First-principles data

Q: What does r2SCAN meta-GGA give for In3Ga3N2As4 (Cm)?
A: The calculated energy gap between occupied and unoccupied states is 0.000 eV.